First-principles data

| crystal | system | functional | unit-cell angle β [degrees] | V/N_cation [Å³] | average biaxial film stress σ_f (compressive negative) [GPa] |
|---|---|---|---|---|---|
| P21/c monoclinic phase of Hf0.5Zr0.5O2 with Sc dopants at 6.25% of cation sites and charge-neutralizing O vacancies at 1.56% of sites | -3% biaxial strain relative to the polar phase's (001) plane, lowest-energy orientation for this phase, one Hf15Zr15Sc2O63 SQS cell | r²SCAN+rVV10 | 97.6 | 33.25 | -14.4 |